crystal, symmetry, theory, formation energy [eV per atom], experiment
NaLiBe2F6, C2/c, r²SCAN, -3.37, -
K3BC2N2, Cm, r²SCAN, -0.25, -
BaPoO3, Imma, r²SCAN, -1.96, -
Zr2Sr3O7, I4/mmm, r²SCAN+rVV10, -3.51, -
Be2Ta, Fd-3m, r²SCAN, -0.22, -
Ga12Rb2Se13, P-6, r²SCAN+rVV10, -0.76, -
TlBH4 (thallium(I) borohydride), F-43m, r²SCAN+rVV10, -0.07, -
orthorhombic gallium(III) selenide, Imm2, HSE06, -0.70, Ga2Se3 (phase not stated): formation enthalpy -406 kJ/mol
Al3Pd2La, P6/mmm, r²SCAN+rVV10, -0.87, -
InNaS2, Pmc2_1, HSE06+D3, -1.00, -
LiSc2Cu3P4, P3m1, r²SCAN+rVV10, -0.83, -
Mo2WTe6, R3m, HSE06+D3, -0.25, -
Na2Sb(AsF6)F6, R-3, r²SCAN, -2.66, -
In2Hg3Se6, Cm, optB86b-vdW, -0.31, -
NiMgSb, Pnma, PBEsol, -0.38, -
HfRb2Sb2O6, R-3m, HSE06, -2.00, -
Au4HgPbSb2, Pm, r²SCAN, -0.01, -
Si2O3, R-3c, HSE06, -2.52, -
Ni2SrNaN2, Pmmm, r²SCAN, -0.35, -
Sn3PdSr, I4mm, r²SCAN, -0.59, -
RbAu (rubidium auride), Pm-3m, r²SCAN, -0.30, -
LiSbS2, P4_12_12, r²SCAN+rVV10, -0.78, -
Cu4TeS3, R-3m, r²SCAN+rVV10, -0.20, -
IrThSi, I4_1md, r²SCAN+rVV10, -1.07, -